Calculated properties

compound, space group, case, theory, remark, result
AgAlTeS, "I2_12_12_1, orthorhombic", -, r2SCAN+rVV10 and r2SCAN, -, Raman shift Δν̃ of the most intense peak 255 cm^-1; area percentage of the strongest Raman peak 36; scattering efficiency of the strongest Raman line 970 ×10⁻⁹ per cm per sr; Raman scattering efficiency dS/dΩ summed over all modes 2700 ×10⁻⁹ per cm per sr; isotropic average of the electronic dielectric tensor 6.53
BiMg2SbO6, "R3, rhombohedral", -, r2SCAN, -, max. EO coefficient r_ij 2.54 pm/V; (n³r)_max 23.7 pm/V; maximum n³r/ε with ε along the applied field 1.43 pm/V
Ag5(PO4)Te, "P4/nmm, tetragonal", p-type conduction, r2SCAN + spin-orbit coupling, "The undoped crystal's own electrons and holes change the coefficient by 10 μV/K or more up to 10¹⁹ per cm³ at 900 K, and the second set's often at heavier doping and lower temperature too. Those values hang on the gap, and on giving electrons and holes the same relaxation time. r2SCAN usually makes a gap too narrow. HSE06 gives these bands a gap of 1.37 eV", "S (300 K, doping 1e+18 cm⁻³) 551 uV/K; S (300 K, doping 1e+19 cm⁻³) 354 uV/K; S (300 K, doping 1e+20 cm⁻³) 172 uV/K; S (300 K, doping 1e+21 cm⁻³) 65 uV/K"
Mn3SnO8, "P6_3mc, hexagonal", at 300 K, r2SCAN+U, -, κ_L along a 30 W/m-K; phonon thermal conductivity along b 30 W/m-K; κ_L along c 23 W/m-K
Ba3WO6, "P2_1/c, monoclinic", -, r2SCAN, -, frequency of the strongest IR mode 295 cm^-1; intensity of the strongest IR band 1520 km/mol; sum of IR intensities 11262 km/mol; maximum polar LO phonon wavenumber 666 cm^-1
KCeSiS4, "P2_1, monoclinic", -, r2SCAN+rVV10 and HSE06, -, stiffness matrix element C11 64.1 GPa; stiffness matrix element C12 12.6 GPa; stiffness matrix element C13 15.6 GPa; stiffness matrix element C22 54.0 GPa; stiffness matrix element C23 10.4 GPa; stiffness matrix element C33 41.9 GPa
LiHoP4O12, "C2/c, monoclinic", at 300 K, r2SCAN, -, lattice thermal conductivity 2.8 W/m-K; lattice thermal conductivity κ_l in the absence of isotopic disorder 2.8 W/m-K; lattice thermal conductivity at a grain size of 100 nm 2.1 W/m-K; lattice thermal diffusivity α_L 1.3 mm²/s; C_V per unit volume 2.13 MJ/(m³ K); heat-capacity-weighted relative anharmonic linewidth (% of phonon frequency) 1.7
TlPt2Se3, "P-3m1, trigonal", -, r2SCAN, -, mean force-constant self-term for Tl 36 N/m; mean force-constant self-term for Pt 223 N/m; mean force-constant self-term for Se 156 N/m
CaH2P2O7, "C2/c, monoclinic", at 300 K, r2SCAN, -, frequency at 50% cumulative lattice thermal conductivity for 100 nm grains 64 cm^-1; frequency at 90% cumulative lattice thermal conductivity for 100 nm grains 207 cm^-1
TiAuAl, P63/mmc, -, r2SCAN, -, average phonon frequency of the Ti atoms 195 cm^-1; average phonon frequency of the Au atoms 93 cm^-1; average phonon frequency of the Al atoms 262 cm^-1
SrMgGe, "Pnma, orthorhombic", conduction electrons, r2SCAN + spin-orbit coupling, "The undoped crystal's own electrons and holes change the coefficient by 10 μV/K or more up to 10¹⁹ per cm³ at 600 K and up to 10²⁰ at 900 K, and the second set's often at heavier doping and lower temperature too. Those values hang on the gap, and on giving electrons and holes the same relaxation time. r2SCAN usually makes a gap too narrow. HSE06 gives these bands a gap of 0.35 eV", "S (600 K, doping 1e+18 cm⁻³) -152 uV/K; S (600 K, doping 1e+19 cm⁻³) -332 uV/K; S (600 K, doping 1e+20 cm⁻³) -226 uV/K; S (600 K, doping 1e+21 cm⁻³) -113 uV/K"
CdCl2, "R-3m, rhombohedral", conduction electrons, r2SCAN + spin-orbit coupling, -, "S (600 K, doping 1e+18 cm⁻³) -461 uV/K; S (600 K, doping 1e+19 cm⁻³) -267 uV/K; S (600 K, doping 1e+20 cm⁻³) -102 uV/K"